PET-OMat-S (machine-learned potential) predicts that TiCuAl2 [#44] has a lowest optical-branch frequency at the BZ center (negative for an imaginary mode) of 143.9 1/cm.
MACE-MPA-0 (machine-learned potential) predicts that CoPt [#51] has a lowest optical-branch frequency at the BZ center (negative for an imaginary mode) of 75.72 1/cm.
MACE-MPA-0 (machine-learned potential) gives MnFeNi2 [#47] (remark: not the ground state) a lowest optical-branch frequency at the BZ center (negative for an imaginary mode) of 140.1 1/cm.
PET-MAD-S 1.6 (machine-learned potential) predicts that PtPdTe4 [#12] has a lowest optical-branch frequency at the BZ center (negative for an imaginary mode) of 62.74 1/cm.
MACE-MPA-0 (machine-learned potential) gives Ni2Cu3 [#71] a lowest optical-branch frequency at the BZ center (negative for an imaginary mode) of 98.56 1/cm.
PBE predicts that RuNiGe2 [#31] has a lowest optical-branch frequency at the BZ center (negative for an imaginary mode) of 89.82 1/cm.
PBEsol gives Ba2PtAuAs2 [#187] a lowest optical-branch frequency at the BZ center (negative for an imaginary mode) of 49.91 1/cm.
rev-vdW-DF2 gives SnPtSSe3 [C2/m] a lowest optical-branch frequency at the BZ center (negative for an imaginary mode) of 30.16 1/cm.